Calculated properties

clean AlN(0001)-2×2 with Al adatoms, reaction H2O(g) → OH* + H* (dissociative adsorption; OH goes to the Al rest atom and H to the Al adatom) at an adatom and the nearest rest atom (bare Al and bare Al), 1.00 nm² cell | r2SCAN+rVV10 | product bond length r(O–Al) for the newly formed bond 1.72 angstrom | product bond length r(H–Al) for the newly formed bond 1.76 angstrom